Simulation summary

| crystal | space group | functional | excess of the least direct gap over the band gap by DD-r2SCANH [eV] |
|---|---|---|---|
| Be<sub>4</sub>OF<sub>6</sub> | P4<sub>2</sub>/nmc | DD-r2SCANH | 0.00 |